DFT results

amorphous In-Ga oxide (In:Ga = 1:2), O atom (bonded to 2 In and 1 Ga; 2.00 Å from the defect) at an O vacancy (charge 0; the missing O was bonded to 2 In and 1 Ga; nearest metals Ga at 1.4 Å, In at 2.1 Å, In at 2.5 Å, Ga at 2.9 Å and Ga at 3.3 Å)
functional: HSE06 on r2SCAN geometries
remark: such values missed their lab check; a learned potential made the glass
nuclear quadrupole coupling constant C_Q of ¹⁷O: 5.72 MHz

a-InZnO (In:Zn = 1:3), O atom (bonded to 4 Zn at 1.93 to 2.07 Å), quenched structure 7, no defects
functional: r2SCAN with semicore states
remark: such values missed their lab check; a learned potential made the glass
nuclear quadrupole coupling constant C_Q of ¹⁷O: -1.39 MHz

amorphous In-Ga-Zn oxide (In:Ga:Zn = 1:4:1), O atom (bonded to 1 In, 2 Ga and 1 Zn; 3.58 Å from the defect) at an O vacancy (charge +2; the missing O was bonded to 2 In and 1 Ga; nearest metals In at 2.3 Å, Ga at 2.7 Å, In at 2.8 Å, Ga at 3.1 Å and Ga at 3.3 Å)
functional: r2SCAN meta-GGA
remark: such values missed their lab check; a learned potential made the glass
nuclear quadrupole coupling constant C_Q of ¹⁷O: -4.44 MHz
quadrupolar asymmetry parameter ηQ: 0.15

a-InGaO (In:Ga = 1:5), O atom (bonded to 3 Ga at 1.86 to 2.09 Å), quenched structure 3, no defects
functional: r2SCAN with semicore states
remark: such values missed their lab check; a learned potential made the glass
nuclear quadrupole coupling constant C_Q of ¹⁷O: 3.69 MHz